Simulation summary

H at an interstitial site in amorphous InGaZnO4 formed by cooling at 3 K/ps, 168-atom supercell, sample 2 | DD-PBE0 + transition-state theory with r²SCAN prefactors (remark: a learned potential made the glass; the activation energy is too high, to judge by measurements) | activation energy of diffusion for the defect in the +1 charge state, 100–400 °C 1.35 eV | log10 of the diffusion pre-exponential factor D_0 in cm²/s, charge state +1, 100 to 400 °C -0.9
scission of surface-bound CCHCHCCHC into surface-bound CHCCHCHC and a carbon adatom on Ru(10-11) | harmonic transition-state theory on rev-vdW-DF2 (remark: this method missed its lab check on barriers; the barrier may be too low, as DFT didn't follow the whole path) | decadic logarithm of the forward rate coefficient in s⁻¹ at 200 °C -0.1 | decadic logarithm of the forward rate coefficient in s⁻¹ at 300 °C 2.3 | decadic logarithm of the forward rate coefficient in s⁻¹ at 400 °C 4.0 | lg(k_rev/s⁻¹) at 300 °C, site-normalised, unit coverages 0.9
amorphous SiO2 with 4.1×10¹⁴ OH/cm², MoCl5 adsorbed on a full inhibitor layer of 1,3-diisopropylimidazol-2-ylidene (bound by IiPr + H* → C9H17N2*; 0.7 per nm²), supercell area of 1.45 nm² | rev-vdW-DF2//r²SCAN+rVV10 (remark: not checked against measurements; includes a rearrangement of the surface; one patch of a glass that a learned potential made; the slab has a lower form) | molecular E_ads, negative for exothermic adsorption -1.94 eV
GaN (gallium nitride), yttrium–vacancy pair moving on the gallium sublattice, path: the lowest for long-range travel within one plane, charge -3 | GGA-PBEsol (remark: a rival form or path lies close; not checked against measurements) | lowest principal component of the activation elastic dipole tensor, transition state minus the orientation average of the ground state (positive if the crystal expands) -4.1 eV | ΔP_2 (ΔP_1 ≤ ΔP_2 ≤ ΔP_3), principal values of the saddle-point elastic dipole minus the orientation-averaged ground-state dipole, positive = expansive 6.7 eV | max. principal value of the migration dipole tensor, transition state minus orientational average of the ground state (> 0 for expansion) 11.1 eV